{"compound": "Ga₆Te₅Se", "space_group": "#8", "method": "TASK", "effective mass of electrons [m_0]": 0.38}
{"compound": "WTe₂", "space_group": "#187", "system": "2D slab, 1-layer slab", "method": "r²SCAN", "effective mass of electrons [m_0]": 0.30}
{"compound": "AlGa₂AsTe₃", "space_group": "#8", "method": "r²SCAN", "effective mass of electrons [m_0]": 0.13}
{"compound": "ordered ZnSe₀.₅S₀.₂₅Te₀.₂₅", "space_group": "#121", "method": "PBEsol", "effective mass of electrons [m_0]": 0.11}
{"compound": "ZrAuAgK₂Te₄", "space_group": "#21", "method": "BLYP", "effective mass of electrons [m_0]": 0.35}
{"compound": "ZnCs₂Si", "space_group": "#63", "method": "r2SCAN+SOC", "remark": "doubtful", "effective mass of electrons [m_0]": 0.50}
{"compound": "LaOAt", "space_group": "#129", "method": "mTASK", "effective mass of electrons [m_0]": 1.04}
{"compound": "Zr₂HfS₃Se₃", "space_group": "#8", "system": "2D slab, 2 layers thick", "method": "r2SCAN+D3(BJ)", "remark": "doubtful", "effective mass of electrons [m_0]": 0.47}
{"compound": "Sn₃O₄", "space_group": "#14", "method": "LDA", "effective mass of electrons [m_0]": 0.54}
{"compound": "ordered InSe₀.₇₅S₀.₂₅", "space_group": "#10", "system": "2D slab, 2 layers thick", "method": "r2SCAN+rVV10", "effective mass of electrons [m_0]": 0.19}
{"compound": "TaO₂I", "space_group": "#63", "system": "2D slab, 1-layer slab", "method": "rev-vdW-DF2", "effective mass of electrons [m_0]": 0.30}
{"compound": "MgKRbH₄", "space_group": "#107", "method": "r2SCAN-L", "effective mass of electrons [m_0]": 0.49}